## LiLuTe2 in P-421m, compare: structure
BEEF-vdW against the same structure results
energy above the lower-energy structure in the trial report (BEEF-vdW): 42 meV per atom

## CaAl₂O₄ in Fd3̄m, compare: structure
BEEF-vdW against the same structure results
energy above the lower-energy structure in the trial report (BEEF-vdW): 114 meV per atom

## ScNiAs in P6̄2m, compare: structure
BEEF-vdW against the same structure results
energy above the lower-energy structure in the trial report (BEEF-vdW): 29 meV per atom

## NaCl-type ZrS, compare: structure
BEEF-vdW against the same structure results
energy above the lower-energy structure in the trial report (BEEF-vdW): 285 meV per atom